A v_Cd center in rhombohedral CdCN2 (cadmium carbodiimide) (No. 166) was studied in r2SCAN with HSE06 band edges (remark: further charges may be stable), where its transition level (0/-2) above Ev equals 0.57 eV and its transition level (0/-2) below Ec equals 3.06 eV.

Within r2SCAN+rVV10 with HSE06 band edges, a Ga_Al center in orthorhombic AlGaSr2Se5 (No. 36) (under the most favorable growth conditions for the defect) is found to have a midgap formation energy of 0.15 eV.

Within HSE06, a Hf_Zr center in tetragonal HfZrO4 (hafnium zirconate) (No. 115) is found to have a transition level (0/-2) above Ev of 5.29 eV and a transition level (0/-2) below Ec of 0.67 eV.

A small electron polaron in rhombohedral Bi2Se2S (No. 160) was studied in r2SCAN+rVV10 (remark: no self-trapped carrier was found), where its polaron self-trapping energy equals 0.00 eV.

Ca vacancy in Ca3(PO4)2 (R-3m) (site 6c at 0 0 0.2) was studied in r2SCAN with HSE06 band edges (remark: further charges may be stable), where its unpaired electron count at charge -1 equals 1 and its unpaired electron count at charge -2 equals 0.00.

the (110) monoclinic CdAg2SiSeS3 surface (No. 8) (terminated by a half-occupied layer of Cd, with Se beneath, from the bulk band edges) was studied in HSE06, where its valence band maximum below the vacuum level equals 5.71 eV.

triclinic GaKGe2F8 (No. 2) was studied in r2SCAN+rVV10, where its theoretical direct band gap equals 4.46 eV.

Within r2SCAN+U, a neutral Ni vacancy in SrNiP2O7 (P21/c) (Ni-rich) is found to have a total magnetic moment change ΔM of 0.1 μ_B.

Within r2SCAN+rVV10, tetragonal Ga2Sr3 (No. 139) is found to have a mean atomic volume of 33.7 Å³/atom.

A H_i-v_In pair in monoclinic InGaZnO4 (indium gallium zinc oxide) (No. 10) (ordered alloy structure) was studied in HSE06, where its double acceptor level (-1/-2) above Ev equals 1.24 eV and its double acceptor level (-1/-2) below Ec equals 1.74 eV.

Within r2SCAN, the (001) monoclinic CsVO5Se surface (No. 4) (O-terminated, with Se and Cs beneath) is found to have an energy of occupied surface states above the valence band maximum of 0.25 eV and an isotropic part of the surface stress tensor (positive for tension) of -0.2 N/m.

Within r2SCAN with HSE06 band edges, a N_O center in monoclinic ZnBa2O3 (No. 15) (crystallographic site 4e at (0, 0.41, 0.25), synthesis conditions most favoring the defect) is found to have a midgap formation energy of 2.08 eV.